MgAgInSe3 [Cm], (010) surface, 6.4 Å film by HSE12s => ionization potential 6.2 eV
(112̄0)-oriented SrBeSbH surface [No. 156], film thickness 4.2 Å by HISS+SOC => ionization potential 4.7 eV
(100)-oriented RhNiP surface [No. 129], film thickness 5.2 Å by BEEF-vdW => ionization potential 5.2 eV
Hf₂TiS₅Se [No. 8], sheet, 1 monolayer by rVV10 => ionization potential 6.1 eV
antimony telluride (Sb₂Te₃) [No. 164], sheet, layer count 3 by SCAN+rVV10 => ionization potential 4.8 eV
BaZnTiSe4 [P4/nbm], (100) surface, 12.2 Å film by vdW-DF-cx => ionization potential 5.8 eV
YInGaN3, (100) film, about 11 Å thick (on the ordered crystal's own axes), with Sb for the outermost N by mBEEF => ionization potential 4.5 eV
(112̄0)-oriented CdInAsS surface [No. 160], film thickness 8.5 Å by HISS => ionization potential 6.1 eV
(112̄0)-oriented MgPbSnS₃ surface [No. 156], film thickness 5.9 Å by r2SCAN => ionization potential 4.4 eV
(100)-oriented CsLi₂Sb surface [No. 59], film thickness 19.1 Å by HISS+SOC => ionization potential 3.7 eV
(110)-oriented AgHS surface [No. 40], film thickness 10.8 Å by HSE06 => ionization potential 6.0 eV
Pt3PdS8 [R-3m], sheet, 1 layer by HLE17 => ionization potential 7.9 eV
MgAg2TiSe4 [I-4], (100) surface, 11.8 Å film by PBEsol => ionization potential 5.9 eV
(010)-oriented ordered MgS₀.₅Se₀.₅ surface [No. 59], film thickness 16.0 Å by LDA => ionization potential 5.1 eV
Bi₂Se₂Te, point defect S_Se (3-fold site) in a sheet, dopant: S, 7.14% by BLYP (remark: doubtful) => ionization potential 5.1 eV
lead metastannate (PbSnO₃) [No. 12], (100) face, film thickness 12.5 Å by r2SCAN => ionization potential 6.8 eV
PbMn₂Br₆ [No. 12], sheet, 1 monolayer by rVV10 => ionization potential 6.2 eV
CoAlCl6, Rh substituting for Co in a sheet, 1 in 4 by PBEsol+U => ionization potential 6.9 eV
CsRbBi2S4 [C2], (100) surface, 15.7 Å film by r2SCAN => ionization potential 4.7 eV
(110)-oriented Ba₂AuSb surface [No. 225], film thickness 5.7 Å by r2SCAN+D3(BJ) => ionization potential 2.9 eV
Ga2TeSe [P3m1], sheet, 1 layer by LDA (remark: doubtful) => ionization potential 5.2 eV
(110)-oriented Ba₂SrSeO₆ surface [No. 225], film thickness 5.9 Å by r2SCAN+SOC => ionization potential 4.3 eV
Al₂Se₅ [No. 12], sheet, layer count 4 by rVV10 => ionization potential 5.4 eV
CsAu2F7 [C2/c], (001) surface, 9.4 Å film by HISS+SOC => ionization potential 9.8 eV
(010)-oriented SrTaF₇ surface [No. 11], film thickness 3.6 Å by HSE12s => ionization potential 10.9 eV
(100)-oriented Na₄OI₂ surface [No. 139], film thickness 4.6 Å by HISS => ionization potential 5.7 eV
CaBiBS₄ [No. 12], sheet, 1 monolayer by HSE06+D3 => ionization potential 6.7 eV
(100)-oriented Hg₂ZnSTe₂ surface [No. 119], film thickness 10.9 Å by LDA => ionization potential 5.2 eV
sodium tetrathiotantalate (Na₃TaS₄) [No. 121], (100) face, film thickness 12.3 Å by PBEsol => ionization potential 5.3 eV
(112̄0)-oriented Mg₂Pb₂SnS₅ surface [No. 160], film thickness 7.9 Å by vdW-DF2 (remark: doubtful: the cells may differ in a second way, such as a distortion that only some of them made, so their differences needn't come from the stated change) => ionization potential 5.3 eV
CaYIr, (110) film, slab thickness of about 7 Å by PBEsol => ionization potential 3.2 eV
LaInO3 [P63/mmc], (11-20) surface, 7.6 Å film by HSE06 => ionization potential 5.9 eV